Simulation summary

We ran r2SCAN+rVV10 on BiSeCl (Pnma) and found that its average volume per atom is 26.6 Å3/atom.
We ran r²SCAN on PbSiO4 (I41/amd) and found that its average volume per atom is 11.6 Å3/atom.
We ran r²SCAN on LaYbInH2 (I4mm) and found that its average volume per atom is 19.7 Å3/atom.
We ran r2SCAN+rVV10 on Li2MgSe4Sn (I-42m, no. 121) and found that its average volume per atom is 25.2 Å3/atom.
When AgFeSe2 (Pna21) is calculated with r2SCAN+rVV10, the average volume per atom is 23.7 Å3/atom.
We ran r2SCAN+rVV10 on Cu3O6Sr2Y (P4/mmm, no. 123) and found that its average volume per atom is 12.6 Å3/atom.
We ran GGA-PBEsol on FeP4Tc2 (C2/m, no. 12) and found that its average volume per atom is 13.2 Å3/atom.
We ran r2SCAN+rVV10 on CdCl2-type Br2Cd and found that its average volume per atom is 28.8 Å3/atom.